HSE06 on r2SCAN geometries predicts that a Ga atom (neighbours O at 1.82, 1.83, 1.86 and 1.88 Å; nearest metal Ga at 2.82 Å; 1.96 Å from the defect) at an O vacancy (charge +2; the missing O was bonded to 3 Ga; nearest metals Ga at 2.0 Å, Ga at 2.1 Å, Ga at 2.7 Å, Ga at 2.7 Å and Zn at 3.2 Å) in amorphous Ga-Zn oxide (Ga:Zn = 5:1) (remark: such values missed their lab check; a learned potential made the glass) has a ⁷¹Ga quadrupole coupling constant (C_Q) of -21.3 MHz and an EFG asymmetry parameter η of 0.77.
r²SCAN gives a Ga atom (bonded to 5 O at 1.84 to 2.17 Å) in amorphous indium gallium oxide with an atomic In:Ga ratio of 1:2 (pristine, quenched model 6) (remark: such values missed their lab check; a learned potential made the glass) a ⁷¹Ga quadrupole coupling constant (C_Q) of -12.2 MHz and an EFG asymmetry parameter η of 0.55.
HSE06 on r2SCAN geometries gives a Ga atom (bonded to 4 O; 2.62 Å from the defect) at an O vacancy (charge 0; the missing O was bonded to 1 In, 1 Ga and 1 Zn; nearest metals In at 2.3 Å, Zn at 2.3 Å, Ga at 2.6 Å, Ga at 2.6 Å and Zn at 3.2 Å) in amorphous In-Ga-Zn oxide (In:Ga:Zn = 1:4:1) (remark: such values missed their lab check; a learned potential made the glass; it may ionize in a larger cell; includes a lasting rearrangement of the glass) a ⁷¹Ga quadrupole coupling constant (C_Q) of 26.3 MHz.
HSE06 on r2SCAN geometries gives a Ga atom (bonded to 4 O; 3.88 Å from the defect) at interstitial H (charge -1; as H on metal; nearest metals Ga at 1.6 Å, Zn at 1.9 Å, Ga at 3.0 Å, Ga at 3.3 Å and Ga at 3.6 Å) in amorphous Ga-Zn oxide (Ga:Zn = 2:1) (remark: such values missed their lab check; a learned potential made the glass; usually not the lowest form at this charge; includes a lasting rearrangement of the glass) a ⁷¹Ga quadrupole coupling constant (C_Q) of 17.8 MHz.
r²SCAN gives a Ga atom (bonded to 5 O; 2.47 Å from the defect) at an O vacancy (charge +2; the missing O was bonded to 2 In and 2 Ga; nearest metals In at 2.1 Å, Ga at 2.2 Å, In at 2.2 Å, Ga at 2.5 Å and Ga at 3.7 Å) in amorphous indium gallium oxide with an atomic In:Ga ratio of 2:1 (remark: such values missed their lab check; a learned potential made the glass) a ⁷¹Ga quadrupole coupling constant (C_Q) of 17.7 MHz and an EFG asymmetry parameter η of 0.54.
HSE06 on r2SCAN geometries gives a Ga atom (bonded to 5 O; 3.71 Å from the defect) at interstitial H (charge -1; as a hydroxyl; nearest metals Ga at 2.3 Å, Ga at 2.8 Å, Ga at 2.8 Å, Ga at 2.8 Å and Ga at 3.2 Å) in amorphous indium gallium oxide with an atomic In:Ga ratio of 1:5 (remark: such values missed their lab check; a learned potential made the glass; the structure isn't a minimum in HSE06; metals trap two of the electrons, and in HSE06 such forms are almost never as stable as charge +1; the sign means little, as η is near 1) a ⁷¹Ga quadrupole coupling constant (C_Q) of 10.8 MHz.
r²SCAN predicts that a Ga atom (neighbours O at 1.82, 1.85 and 1.87 Å; H at 1.54 Å; nearest metal Ga at 3.08 Å; 1.54 Å from the defect) at an O vacancy holding one H (charge +1; as H on metal; the missing O was bonded to 3 Ga; nearest metals Ga at 1.8 Å, Ga at 2.1 Å, Ga at 2.4 Å, Ga at 3.2 Å and Ga at 3.5 Å) in amorphous form of Ga₂O₃ (remark: such values missed their lab check; a learned potential made the glass) has a ⁷¹Ga quadrupole coupling constant (C_Q) of -22.8 MHz and an EFG asymmetry parameter η of 0.25.
r²SCAN gives a Ga atom (bonded to 5 O; to 4 O without the defect; 2.32 Å from the defect) at an O vacancy with one H 6.8 Å away (charge +1; as H on metal; the missing O was bonded to 2 In, 1 Ga and 1 Zn; the metals nearest to the vacant site are Zn at 1.9 Å, In at 1.9 Å, Ga at 2.3 Å, In at 2.5 Å and In at 3.4 Å) in amorphous In-Ga-Zn-O (In:Ga:Zn = 3:2:1) (remark: such values missed their lab check; a learned potential made the glass; includes a lasting rearrangement of the glass) a ⁷¹Ga quadrupole coupling constant (C_Q) of -24.2 MHz and an EFG asymmetry parameter η of 0.81.
HSE06 on r2SCAN geometries gives a Ga atom (bonded to 5 O at 1.85 to 2.28 Å) in amorphous indium gallium oxide with an atomic In:Ga ratio of 1:1 (pristine, quenched model 6) (remark: such values missed their lab check; a learned potential made the glass) a ⁷¹Ga quadrupole coupling constant (C_Q) of 12.6 MHz.
LAK on r2SCAN geometries predicts that a Ga atom (bonded to 4 O; 2.53 Å from the defect) at interstitial H (charge +1; as a hydroxyl; nearest metals Ga at 2.5 Å, In at 2.6 Å, In at 2.6 Å, In at 2.8 Å and Zn at 3.2 Å) in amorphous In-Ga-Zn-O (In:Ga:Zn = 2:3:1) (remark: such values missed their lab check; a learned potential made the glass; includes a lasting rearrangement of the glass) has a ⁷¹Ga quadrupole coupling constant (C_Q) of 8.9 MHz.
r²SCAN predicts that a Ga atom (bonded to 4 O; 3.85 Å from the defect) at interstitial H (charge +1; as a hydroxyl; nearest metals Ga at 2.4 Å, In at 2.6 Å, Zn at 2.7 Å, Ga at 2.9 Å and Zn at 3.4 Å) in underdense amorphous InGaZnO₄ of density 5.24 g/cm³ (remark: such values missed their lab check; a learned potential made the glass) has a ⁷¹Ga quadrupole coupling constant (C_Q) of 14.1 MHz and an EFG asymmetry parameter η of 0.55.
r²SCAN predicts that a Ga atom (bonded to 4 O at 1.82 to 1.88 Å) (the higher in coupling of 2 such) in amorphous Ga-Zn oxide (Ga:Zn = 1:1) (defect-free, quenched sample 3) (remark: such values missed their lab check; a learned potential made the glass) has a ⁷¹Ga quadrupole coupling constant (C_Q) of 13.7 MHz and an EFG asymmetry parameter η of 0.38.
HSE06 on r2SCAN geometries gives a Ga atom (bonded to 4 O at 1.84 to 1.86 Å) in amorphous gallium zinc oxide with an atomic Ga:Zn ratio of 1:5 (pristine, quenched model 3) (remark: such values missed their lab check; a learned potential made the glass) a ⁷¹Ga quadrupole coupling constant (C_Q) of 13.8 MHz.